## amorphous phase of InGaZnO4 (270 K/ps quench), 24 Zn atoms, sample 7, generated by quenching, no defect introduced
HSE06 on r2SCAN geometries results
remark: such values missed their lab check; a learned potential made the glass
mean absolute ⁶⁷Zn quadrupolar coupling constant C_Q over all sites: 19.6 MHz
site-averaged magnitude of the ⁶⁷Zn NMR quadrupolar coupling C_Q (15 sites with 4 O in the first coordination shell): 21.9 MHz
site-averaged magnitude of the ⁶⁷Zn NMR quadrupolar coupling C_Q (7 sites with 5 O in the first coordination shell): 14.3 MHz